Simulation summary

Compound  Symmetry  System  Theory  Result
ordered HgSe0.125Te0.875  Pmm2  -  r²SCAN  longest center-to-vertex distance in the Te coordination polyhedron 2.858 angstrom
Li2CdTe2  P2_1/m  under 1 GPa pressure  r²SCAN  longest center-to-vertex distance in the Te coordination polyhedron 3.389 angstrom; relative volume change -5.298 %